Calculations on one impact of a neutral 8 eV He atom on bare W(100) (incident along the normal, on a line that passes 0.93 Å from W at the top and 1.44 Å from W 1.5 Å below the top, slab at 0 K) with r2SCAN molecular dynamics (remark: not checked against measurements; one trajectory, not a mean) yield a number of the slab's bonds left broken of 0.00.
With r2SCAN molecular dynamics, we obtain for one impact of a neutral 42 eV Ar atom on (0001) plane of graphite (incident along the normal, on a line that passes 0.70 Å from C at the top and 0.72 Å from C at the top, slab at 0 K) (remark: not checked against measurements; one trajectory, not a mean) a number of the slab's bonds left broken of 0.00.
With r2SCAN molecular dynamics, we obtain for one impact of a neutral 14.3 eV Xe atom on bare Pt(111) (incident at 45° from the normal, on a line that passes 1.30 Å from Pt at the top and 0.93 Å from Pt at the top, slab at 0 K) (remark: not checked against measurements; one trajectory, not a mean) a number of the slab's bonds left broken of 0.00.
With r2SCAN molecular dynamics, we obtain for one impact of a neutral 25 eV Ar atom on fluorinated (-111) facet of m-HfO2 carrying 18.3 F per nm² (incident along the normal, aimed at a point 0.1 Å from the middle of the widest gap between the top atoms, on a line that passes 1.73 Å from F 1.0 Å above the top and 1.85 Å from F 0.3 Å above the top, slab at 0 K) (remark: not checked against measurements; one trajectory, not a mean) a number of the slab's bonds left broken (between the atoms that remain, after relaxing) of 1 and a number of new bonds in the slab (between the atoms that remain, after relaxing) of 0.00.
With r2SCAN molecular dynamics, we obtain for one impact of a neutral 15 eV Ar atom on bare silicon (100) with p(2×2) dimer buckling (incident along the normal, aimed at a point 0.1 Å from the highest Si atom, on a line that passes 0.10 Å from Si at the top and 1.82 Å from Si 1.4 Å below the top, slab at 0 K) (remark: not checked against measurements; one trajectory, not a mean) a number of the slab's bonds left broken (between the atoms that remain, after relaxing) of 1 and a number of new bonds in the slab (between the atoms that remain, after relaxing) of 4.